Ge(100)-(2×1):H,SH with one of each on every dimer and all SH along the same edge of the row, Si atom (in SiH3; bonded to 3 H, and to S of the surface) of the adsorbed product of the step S-H* + SiH3(NiPr2) → S-SiH3* + HNiPr2, at a coverage of 0.78/nm²
functional: r2SCAN+rVV10
remark: the product may have lower forms
minimum Si–H bond length: 1.48 angstrom
longest Si–H bond length: 1.49 angstrom
Si–S bond length to the surface: 2.13 angstrom
height h above the top non-H atom of the adsorbate-free slab: -0.2 angstrom

distorted cubic TaN(100) without adsorbates, Si atom (bonded to 3 H and N, and to N of the surface) of intact adsorbed SiH3(NiPr2), at a coverage of 0.65/nm²
functional: r2SCAN+rVV10
remark: the thin slab distorts; the surface is metastable, as it has a lower form; at best metastable, as a reacted form is lower
minimum Si–H bond length: 1.56 angstrom
longest Si–H bond length: 1.65 angstrom
interatomic distance between bonded Si and N atoms: 1.74 angstrom
Si–N bond length to the surface: 1.75 angstrom
height h above the top non-H atom of the adsorbate-free slab: 1.2 angstrom